Task: estimate the r²SCAN with half a core hole result for an O atom (neighbours Zn at 1.91 Å (which has 4 O), Zn at 1.97 Å (4 O), In at 2.02 Å (6 O)) in a-InGaZnO<sub>4</sub> (cooling rate 3 K/ps) (quenched sample #2, defects: none, rearranged to lower energy, broadening: 1 eV, energy calibration: measured ZnO peak) (remark: such values missed their lab check; a learned potential made the glass).
Answer: onset energy of the oxygen K-edge NEXAFS spectrum at the 0.25 Mb level 531.57 eV, center of gravity of the O K-edge absorption from 528 to 548 eV 538.73 eV, O K-edge XAS peak position (1st of 5 peaks) 534.1 eV, O K-edge XAS peak position (peak 2 of 5) 536.8 eV, O K-edge XANES peak position (peak 3 of 5) 538.4 eV and energy of the 4th of 5 peaks in the oxygen K-edge X-ray absorption spectrum 542.5 eV